DFT results

Within RPBE on r2SCAN+rVV10 geometries, a zero-bias MIM junction of FE ZrO₂(001) (Pca2_1) with W(110) on both sides (8 cation planes thick, bcc W strained to fit the film, abrupt single-domain model, polarization counted from cubic fluorite, with 1/2 O removed and 1/2 N added for each outermost cation at its top interface, polarized away from the top interface) (remark: not checked against measurements) is found to have a shift of the top interface's electron barrier from the stoichiometric interface's of -0.11 eV. Within r2SCAN+rVV10, a slab of hexagonal wurtzite Al₀.₆₇Sc₀.₃₃N(0001) in contact on both sides with the (0001) surface of short-circuited ruthenium electrodes (8 cation planes thick, ordered alloy with zigzag chains of the rarer cation, hcp Ru strained to fit the film, abrupt single-domain model, with 1/3 N removed for each outermost cation at its top interface, polarized away from the top interface) (remark: not checked against measurements) is found to have a shift of the top interface's electron barrier from the stoichiometric interface's of -0.12 eV.